Simulation summary

SevenNet-0+D3(BJ) (machine-learned potential) gives Rb2La2SSe3 (P3m1, no. 156) a lowest zone-center optical phonon frequency (negative if imaginary) of 33.06 cm⁻¹.
HISS gives Sc3Ir2Ga intermetallic (P4/mmm, no. 123) a lowest zone-center optical phonon frequency (negative if imaginary) of 93.67 cm⁻¹.
MEAM (force field) predicts that B2 CoFe (Pm-3m) (+1.2% biaxial strain in the (110) plane) has a lowest zone-center optical phonon frequency (negative if imaginary) of 264.5 cm⁻¹.
PBEsol gives Al3Ni2 (Immm) a lowest zone-center optical phonon frequency (negative if imaginary) of 90.69 cm⁻¹.